Formula & Theory & Absolute strain in the barrier layer [%] \\
\hline
AlInAs2 on GaInSb2 at +0% strain, cation first & PBEsol & 7.39 \\
Ga3InPAs3 on InAs at −1% strain, anion first & PBEsol & 5.50 \\
Al4AsSb3 on GaInAs2 at +1% strain, cation first & PBEsol & 1.74 \\
GaInAs$_{2}$ strained by −1.2% and capped with GaIn$_{3}$As$_{4}$, cation layer first & PBEsol & 2.96 \\